Calculated properties

Ca3Ag2Al7(02-21) surface (space group R-3m) by DFT (r2SCAN) → surface energy γ 0.98 J/m^2
Sn3GeO8(102) surface (space group P2_1/c) by DFT (r2SCAN) → surface energy γ 1.39 J/m^2
Eu2B2O5 (space group P21/c), (001) surface by DFT (r2SCAN) → surface energy γ 0.38 J/m^2
RhIrP(100) surface (space group P4_2/mmc) by DFT (r2SCAN) → surface energy γ 1.95 J/m^2
Na3Ge3TaSi2O14(10-12) surface (space group P321) by DFT (r2SCAN) → surface energy γ 1.14 J/m^2
SmTc2Ge2 (space group I4/mmm), (105) surface by DFT (r2SCAN) → surface energy γ 1.44 J/m^2
Li6MgTe4 (space group P42/nmc), (110) surface by DFT (r2SCAN) → surface energy γ 0.37 J/m^2
Ni12P5 (space group I4/m), (211) surface, no spin by DFT (r2SCAN) → surface energy γ 1.50 J/m^2
AcAsS (space group P21/m), (20-1) surface by DFT (r2SCAN) → surface energy γ 0.72 J/m^2
TlMoO3 (space group Pm-3m), (310) surface by r²SCAN+rVV10 (remark: perhaps lowered by a distortion) → surface energy γ 0.85 J/m^2
Ti4Ta2Ge3C4 (space group P-6m2), (0001) surface by DFT (r2SCAN) → surface energy γ 1.43 J/m^2
Zr7N9 (space group C2/m), (101) surface by DFT (r2SCAN) → surface energy γ 2.00 J/m^2
CaSi2S5(010) surface (space group Cmce) by DFT (r2SCAN) → surface energy γ 0.19 J/m^2
CuHg2AlSe4(102) surface (space group I-4) by r²SCAN+rVV10 (remark: may be polar) → surface energy γ 0.57 J/m^2
ZnTiNb2O8(112) surface (space group P-4m2) by DFT (r2SCAN) → surface energy γ 0.91 J/m^2
Hf2N3H2 (space group R-3m), (0001) surface by r²SCAN+D4 → surface energy γ 0.21 J/m^2
Ni12Pd4B(110) surface (space group Im-3m) by DFT (r2SCAN) → surface energy γ 2.15 J/m^2
Sc3Ti4WRu4Os4(110) surface (space group Fm-3m) by DFT (r2SCAN) → surface energy γ 2.73 J/m^2
Ac3Pb4 (space group Cmcm), (114) surface by r²SCAN+rVV10 → surface energy γ 0.83 J/m^2
Ba3SnSi3Se(211) surface (space group Pnma) by r²SCAN+rVV10 → surface energy γ 0.53 J/m^2
Hf2TiWC4 (space group P2/m), (10-1) surface by DFT (r2SCAN) → surface energy γ 1.70 J/m^2
Ba18AgN6F17(001) surface (space group P1) by DFT (r2SCAN) → surface energy γ 0.33 J/m^2
YPd4Cu6Au2 (space group Immm), (011) surface by DFT (r2SCAN) → surface energy γ 1.46 J/m^2
TlAgMgHgS4(001) surface (space group I-4) by DFT (r2SCAN) → surface energy γ 0.48 J/m^2
LiTiSiO4(101) surface (space group Pnma) by DFT (r2SCAN) (remark: may be polar) → surface energy γ 1.18 J/m^2
NaMg2GaTe4(100) surface (space group Pmn2_1) by r²SCAN+rVV10 → surface energy γ 0.39 J/m^2
Zr4CuAl7(11-2) surface (space group P2/m) by DFT (r2SCAN) → surface energy γ 1.92 J/m^2
Sc2Hf2ZrSi3(101) surface (space group Cmcm) by DFT (r2SCAN) → surface energy γ 1.76 J/m^2
Bi2WO6 (space group Pca21), (131) surface by DFT (r2SCAN) (remark: may be polar) → surface energy γ 1.08 J/m^2
Li6Zn3Ga2WS12(011) surface (space group P222) by DFT (r2SCAN) → surface energy γ 0.54 J/m^2
TaW2Co2NiB3(010) surface (space group Amm2) by DFT (r2SCAN) → surface energy γ 3.22 J/m^2
CsDyMgSe3 (space group Cmcm), (010) surface, another cut by r²SCAN+rVV10 → surface energy γ 0.39 J/m^2